Simulation summary

Calculations on bare buckled-dimer Si(100), p(2×2) cell, following nitrogen adsorption to 3.4 × 10¹⁴ cm⁻² (simulation cell with a 1.18 nm² cross-section parallel to the surface) with r2SCAN+rVV10 (remark: a rebuilt layer, which a real surface needn't reach) yield a number of broken back bonds in the cell of 6. With r2SCAN+rVV10, we obtain for Ge(100)-(2×1):H (one H on each dimer atom) with 0.8 H per nm² replaced by F (simulation cell with a 1.28 nm² cross-section parallel to the surface) a number of broken back bonds in the cell of 0.